Compound; Symmetry; Case; Theory; Result
LiLa3SnTe3; P2_1/m; element: Li; r2SCAN, harmonic; "lowest optical phonon at Γ (negative if imaginary) by r2SCAN 37 cm⁻¹; highest phonon at Γ without the LO shift by r2SCAN 203 cm⁻¹; lowest phonon among the waves that double the cell (negative if imaginary) by r2SCAN 14 cm⁻¹; most imaginary phonon (negative, or 0 if there is none) by r2SCAN 0 cm⁻¹; top of the phonon spectrum by r2SCAN 212 cm⁻¹; mean phonon frequency by r2SCAN 99 cm⁻¹"
CsIn2Te4; P-1; -; r2SCAN+rVV10, harmonic; "lowest optical phonon at Γ (negative if imaginary) by r2SCAN 21 cm⁻¹; highest phonon at Γ without the LO shift by r2SCAN 196 cm⁻¹; lowest phonon among the waves that double the cell (negative if imaginary) by r2SCAN 10 cm⁻¹; most imaginary phonon (negative, or 0 if there is none) by r2SCAN 0 cm⁻¹; top of the phonon spectrum by r2SCAN 198 cm⁻¹; mean phonon frequency by r2SCAN 90 cm⁻¹"
rock-salt promethium mononitride; -; -; r2SCAN, harmonic; "lowest optical phonon at Γ (negative if imaginary) by r2SCAN -93 cm⁻¹; highest phonon at Γ without the LO shift by r2SCAN -93 cm⁻¹; lowest phonon among the waves that double the cell (negative if imaginary) by r2SCAN 95 cm⁻¹; most imaginary phonon (negative, or 0 if there is none) by r2SCAN -93 cm⁻¹; top of the phonon spectrum by r2SCAN 551 cm⁻¹"
La2Rh; Pnnm; -; r2SCAN, harmonic; "lowest optical phonon at Γ (negative if imaginary) by r2SCAN 22 cm⁻¹; highest phonon at Γ without the LO shift by r2SCAN 154 cm⁻¹; lowest phonon among the waves that double the cell (negative if imaginary) by r2SCAN 26 cm⁻¹; most imaginary phonon (negative, or 0 if there is none) by r2SCAN 0 cm⁻¹; top of the phonon spectrum by r2SCAN 154 cm⁻¹; mean phonon frequency by r2SCAN 80 cm⁻¹"
Tm2O2Te; I4/mmm; -; r2SCAN, harmonic; "lowest optical phonon at Γ (negative if imaginary) by r2SCAN 60 cm⁻¹; highest phonon at Γ without the LO shift by r2SCAN 547 cm⁻¹; lowest phonon among the waves that double the cell (negative if imaginary) by r2SCAN -54 cm⁻¹; most imaginary phonon (negative, or 0 if there is none) by r2SCAN -54 cm⁻¹; top of the phonon spectrum by r2SCAN 621 cm⁻¹"
Si4B4O7N4H2; Pm; -; r2SCAN+rVV10, harmonic; "lowest optical phonon at Γ (negative if imaginary) by r2SCAN 20 cm⁻¹; highest phonon at Γ without the LO shift by r2SCAN 2343 cm⁻¹; lowest phonon among the waves that double the cell (negative if imaginary) by r2SCAN -20 cm⁻¹; top of the phonon spectrum by r2SCAN 2344 cm⁻¹"
potassium vanadium trioxide; Pbcm; -; r2SCAN, harmonic; "lowest optical phonon at Γ (negative if imaginary) by r2SCAN 42 cm⁻¹; highest phonon at Γ without the LO shift by r2SCAN 1000 cm⁻¹; lowest phonon among the waves that double the cell (negative if imaginary) by r2SCAN 23 cm⁻¹; most imaginary phonon (negative, or 0 if there is none) by r2SCAN 0 cm⁻¹; top of the phonon spectrum by r2SCAN 1018 cm⁻¹; mean phonon frequency by r2SCAN 354 cm⁻¹"
LaPaO4; I4_1/amd; -; r2SCAN, harmonic; "lowest optical phonon at Γ (negative if imaginary) by r2SCAN 74 cm⁻¹; highest phonon at Γ without the LO shift by r2SCAN 624 cm⁻¹; lowest phonon among the waves that double the cell (negative if imaginary) by r2SCAN 61 cm⁻¹; most imaginary phonon (negative, or 0 if there is none) by r2SCAN 0 cm⁻¹; top of the phonon spectrum by r2SCAN 624 cm⁻¹; mean phonon frequency by r2SCAN 303 cm⁻¹"